Calculated properties

When the in-plane V_Se–V_Se complex in freestanding single-layer GaSe is calculated with r²SCAN+rVV10 (remark: such values missed their lab check), the transition level above valence band (+2/+1) is -0.20 eV, the transition level below conduction band (+2/+1) is 2.79 eV, the transition level relative to the vacuum level (+2/+1) is -6.28 eV, the transition level above valence band (+1/0) is 0.20 eV, the transition level below conduction band (+1/0) is 2.39 eV and the transition level relative to the vacuum level (+1/0) is -5.88 eV.
When free-standing InSe monolayer with C at the Se site is calculated with HSE06 (remark: such values missed their lab check), the transition level above valence band (+1/0) is 0.16 eV, the transition level below conduction band (+1/0) is 2.11 eV, the transition level relative to the vacuum level (+1/0) is -6.27 eV, the transition level above valence band (0/-1) is 1.58 eV, the transition level below conduction band (0/-1) is 0.69 eV and the transition level relative to the vacuum level (0/-1) is -4.85 eV.
We ran r²SCAN+rVV10 on 1T-PtS$_2$ (monolayer, free-standing), defect: V_Pt (remark: such values missed their lab check) and found that its transition level above valence band (+2/+1) is -0.80 eV, its transition level below conduction band (+2/+1) is 2.87 eV, its transition level relative to the vacuum level (+2/+1) is -7.48 eV, its transition level above valence band (+1/0) is 0.35 eV, its transition level below conduction band (+1/0) is 1.71 eV and its transition level relative to the vacuum level (+1/0) is -6.33 eV.
When an extra La atom in amorphous Al2SiO5 (mean over cells' lowest sites) is calculated with DD-PBE0 on r²SCAN geometries (remark: not checked against measurements; a learned potential made the glass; charge or spin leaves the guest in some cells), the transition level above valence band (+1/0) is 5.72 eV.
When Ir on Hf's site in monoclinic HfO2 [P21/c] (net spin 1 μB at charge -4 and 0 μB at charge -5, in a metastable form at charge -4) is calculated with HSE06 (remark: it has rearranged away from the named sites; one charge is never the lowest (negative U)), the transition level above valence band (-4/-5) is 4.50 eV and the transition level below conduction band (-4/-5) is 1.22 eV.
When the point defect Ge$_{Te}$ in trigonal Te is calculated with r²SCAN+rVV10 with HSE06 band edges + a hydrogenic model with r²SCAN's band mass (remark: an unsure finite-size correction; spin-orbit coupling matters here, and is left out; this method missed its lab check), the transition level above valence band (-1/-2) is 0.01 eV and the transition level below conduction band (-1/-2) is 0.60 eV.
We ran r²SCAN+rVV10 with spin–orbit coupling on intralayer interstitial O in free-standing monolayer MoS$_2$ (2H phase) (remark: the same atoms are lower as another defect; such values missed their lab check) and found that its transition level above valence band (+1/0) is -0.31 eV, its transition level below conduction band (+1/0) is 2.04 eV, its transition level relative to the vacuum level (+1/0) is -6.43 eV, its transition level above valence band (0/-1) is 2.09 eV, its transition level below conduction band (0/-1) is -0.37 eV and its transition level relative to the vacuum level (0/-1) is -4.03 eV.
We ran r²SCAN on the point defect Hg$_{Si}$ in beta-Si$_3$N$_4$ (net spin moment: 1 μB for charge -1, 0 μB for charge -2) (remark: this method missed its lab check) and found that its transition level above valence band (-1/-2) is 1.14 eV and its transition level below conduction band (-1/-2) is 3.85 eV.
When Ru on Zr's site in monoclinic ZrO2 [P21/c] (net spin 3 μB at charge +1 and 2 μB at charge 0) is calculated with r²SCAN (remark: this method missed its lab check), the transition level above valence band (+1/0) is 1.49 eV and the transition level below conduction band (+1/0) is 2.66 eV.
When the point defect Sn$_{Ba}$ in tetragonal perovskite BaTiO$_3$ is calculated with DD-RSH-CAM (remark: the perfect host is probably unstable at 0 K), the transition level above valence band (+2/+1) is 1.88 eV, the transition level below conduction band (+2/+1) is 2.48 eV, the transition level above valence band (+1/0) is 2.32 eV and the transition level below conduction band (+1/0) is 2.04 eV.
We ran DD-RSH-CAM on the point defect Cu$_{C}$ in 4H-SiC [#186] (at the 2a Wyckoff position with 4 Si nearest neighbours, average distance 1.89 Å) (remark: less sure for a partly filled d or f shell; this method missed its lab check) and found that its transition level above valence band (+1/0) is 2.01 eV, its transition level below conduction band (+1/0) is 1.33 eV, its transition level above valence band (0/-1) is 2.72 eV and its transition level below conduction band (0/-1) is 0.62 eV.
Measurements on GaSb (zincblende, F-43m) find a defect level above the valence band of 0.009 eV (for Ge, acceptor, approximate). When the point defect Ge$_{Sb}$ in zinc-blende GaSb [#216] is calculated with HSE06 + a hydrogenic model with r²SCAN's band mass (remark: an unsure finite-size correction; spin-orbit coupling matters here, and is left out; not checked against measurements), the transition level above valence band (0/-1) is 0.02 eV and the transition level below conduction band (0/-1) is 0.86 eV.
When an As$_{N}$-B$_{Ga}$ pair in wurtzite GaN [#186] (energetically preferred configuration in each charge state) is calculated with DD-r²SCAN (remark: not checked against measurements), the transition level above valence band (+2/+1) is 0.56 eV, the pressure coefficient of the transition level's height above the valence band (+2/+1) is -18 meV/GPa and the pressure coefficient of the transition level's depth below the conduction band (+2/+1) is 56 meV/GPa.
We ran HSE06 on the point defect W$_{C}$ in diamond (C) (remark: spin-orbit coupling matters here, and is left out; less sure for a partly filled d or f shell; the host's gap may be too narrow) and found that its transition level above valence band (+2/+1) is 0.41 eV, its transition level below conduction band (+2/+1) is 4.89 eV, its transition level above valence band (+1/0) is 1.25 eV and its transition level below conduction band (+1/0) is 4.05 eV.
We ran HSE06 on the point defect Zn$_{Al}$ in wurtzite AlN (net spin moment: 2 μB for charge +1, 1 μB for charge 0) and found that its transition level above valence band (+1/0) is 0.13 eV and its transition level below conduction band (+1/0) is 5.47 eV.
We ran r²SCAN on one N atom replacing one O atom in amorphous In-Ga-Zn oxide (In:Ga:Zn atomic ratio 2:1:3) (original O-site coordination: 1 Zn + 2 In at 1.89, 2.05 and 2.12 Å, respectively) (remark: a learned potential made the glass; not checked against measurements, and a related check on crystals missed; one site in one model) and found that its transition level above valence band (+1/-1) is 0.87 eV.
We ran r²SCAN on the point defect Mn$_{i}$ in α-Ge (net spin moment: 5 μB for charge +2, 4 μB for charge +1) (remark: this method missed its lab check) and found that its transition level above valence band (+2/+1) is 0.18 eV and its transition level below conduction band (+2/+1) is 0.27 eV.
When the point defect Zn$_{i}$ in romarchite (SnO) is calculated with r²SCAN+rVV10 with HSE06 band edges + a hydrogenic model with r²SCAN's band mass (remark: an unsure finite-size correction; a lower state may be missing; this method missed its lab check), the transition level above valence band (+2/+1) is 0.23 eV, the transition level below conduction band (+2/+1) is 0.04 eV, the transition level above valence band (+1/0) is 0.26 eV and the transition level below conduction band (+1/0) is 0.01 eV.
When an adatom of Hf on free-standing monolayer 1T-HfSe2 is calculated with dielectric-dependent range-separated hybrid r²SCAN (remark: such values missed their lab check), the transition level above valence band (0/-1) is 1.57 eV, the transition level below conduction band (0/-1) is 0.48 eV and the transition level relative to the vacuum level (0/-1) is -4.92 eV.
When Na on Y's site in cubic Y2O3 [Ia-3] (on the 8a site with 6 O neighbours at a mean 2.28 Å) is calculated with DD-RSH-CAM (remark: the host's gap may be too wide), the transition level above valence band (-1/-2) is 2.46 eV and the transition level below conduction band (-1/-2) is 4.62 eV.
We ran HSE06 + a hydrogenic model with r²SCAN's band mass on the point defect Cu$_{i}$ in c-In$_2$O$_3$ (remark: a lower state may be missing; less sure for a partly filled d or f shell; the host's gap may be too narrow; this method missed its lab check) and found that its transition level above valence band (+1/0) is 2.58 eV and its transition level below conduction band (+1/0) is 0.03 eV.
We ran rev-vdW-DF2 on isolated H adatom on an unsupported MoSi$_2$N$_4$ monolayer (remark: a shallow level, mostly set by the cell's size; depends on the cell's size; one charge is never the lowest in HSE06 (negative U); such values missed their lab check) and found that its transition level above valence band (+1/0) is 1.21 eV, its transition level below conduction band (+1/0) is 0.56 eV and its transition level relative to the vacuum level (+1/0) is -4.37 eV.
We ran HSE06 on the point defect Li$_{Si}$ in Si$_2$ON$_2$ [#36] (remark: the host's gap may be too narrow) and found that its transition level above valence band (+3/+1) is 0.75 eV, its transition level below conduction band (+3/+1) is 5.84 eV, its transition level above valence band (+1/-1) is 1.67 eV, its transition level below conduction band (+1/-1) is 4.93 eV, its transition level above valence band (-1/-2) is 2.29 eV and its transition level below conduction band (-1/-2) is 4.31 eV.
When the point defect Cr$_{In}$ in zinc-blende InAs [#216] is calculated with DD-RSH-CAM (remark: spin-orbit coupling matters here, and is left out; less sure for a partly filled d or f shell; this method missed its lab check), the transition level above valence band (0/-1) is 0.31 eV and the transition level below conduction band (0/-1) is 0.22 eV.
We ran r²SCAN with HSE06 band edges on the point defect Mo$_{i}$ in ScAl$_7$N$_8$ [#8] (atomically ordered alloy) (remark: a lower state may be missing; less sure for a partly filled d or f shell; an unsure finite-size correction; the host's gap may be too narrow) and found that its transition level above valence band (+3/+2) is 2.01 eV, its transition level below conduction band (+3/+2) is 3.33 eV, its transition level above valence band (+2/+1) is 2.77 eV and its transition level below conduction band (+2/+1) is 2.58 eV.
We ran DD-RSH-CAM on interstitial As in h-BN [P63/mmc] (remark: a lower state may be missing; this method missed its lab check) and found that its transition level above valence band (+3/+2) is 0.85 eV, its transition level below conduction band (+3/+2) is 5.88 eV, its transition level above valence band (+2/+1) is 1.38 eV, its transition level below conduction band (+2/+1) is 5.35 eV, its transition level above valence band (+1/0) is 2.89 eV and its transition level below conduction band (+1/0) is 3.84 eV.
We ran DD-RSH-CAM on the point defect H$_{P}$ in zinc-blende BP [#216] and found that its transition level above valence band (+1/0) is 0.59 eV, its transition level below conduction band (+1/0) is 1.37 eV, its transition level above valence band (0/-1) is 1.53 eV and its transition level below conduction band (0/-1) is 0.42 eV.
We ran HSE06 on O_Se in free-standing puckered monolayer GeSe (remark: the carrier is lower when delocalised; an unsure charge correction; such values missed their lab check) and found that its transition level above valence band (+2/0) is -0.57 eV, its transition level below conduction band (+2/0) is 2.48 eV and its transition level relative to the vacuum level (+2/0) is -5.68 eV.
When a vacancy of Al in α-Al2O3 [R-3c] (in its lowest form at each charge) is calculated with DD-r²SCAN (remark: not checked against measurements), the transition level above valence band (-1/-2) is 2.73 eV, the pressure coefficient of the transition level's height above the valence band (-1/-2) is 3 meV/GPa and the pressure coefficient of the transition level's depth below the conduction band (-1/-2) is 47 meV/GPa.
When a Si$_{La}$-O$_{i}$ pair in A-type La$_2$O$_3$ (energetically preferred configuration in each charge state) is calculated with DD-r²SCAN (remark: the pair may not be bound; not checked against measurements), the transition level above valence band (+2/+1) is 1.53 eV, the pressure coefficient of the transition level's height above the valence band (+2/+1) is 10 meV/GPa and the pressure coefficient of the transition level's depth below the conduction band (+2/+1) is -7 meV/GPa.
When C on Sb's site in AlSb [F-43m] is calculated with HSE06 + a hydrogenic model with r²SCAN's band mass (remark: spin-orbit coupling matters here, and is left out; not checked against measurements), the transition level above valence band (0/-1) is 0.06 eV and the transition level below conduction band (0/-1) is 1.70 eV.
When the point defect As$_{i}$ in orthorhombic Ta$_3$N$_5$ is calculated with HSE06 (remark: a lower state may be missing; this method missed its lab check), the transition level above valence band (+3/+1) is 1.76 eV, the transition level below conduction band (+3/+1) is 0.51 eV, the transition level above valence band (+1/-1) is 2.14 eV and the transition level below conduction band (+1/-1) is 0.13 eV.